DFT results

GGA-PBEsol run on Cu₃Pd₈ (space group C2/m, no. 12) finished: density of states within about 0.4 eV of the Fermi level = 1.242 states/eV per atom, shear modulus (Hill average) = 55.69 GPa, Young's modulus (Hill average) = 152.5 GPa, Poisson's ratio (Hill average) = 0.369, longitudinal speed of sound in a polycrystal = 4.847 km/s, transverse speed of sound in a polycrystal = 2.209 km/s
GGA-PBEsol run on AlZnV₂Ti₂C₂ (space group Imm2, no. 44) finished: energy of formation = -0.59 eV/atom
r²SCAN run on MoW₂Ta₃ (space group P4/mmm, no. 123) finished: energy of formation = -0.13 eV/atom
LDA run on Mo₃MgS₄ (space group P1̄, no. 2), calcium substitutional on magnesium (CaMg), substitution level 1/4 (remark: doubtful: it includes the strain energy of another functional's geometry) finished: substitution energy = -1.47 eV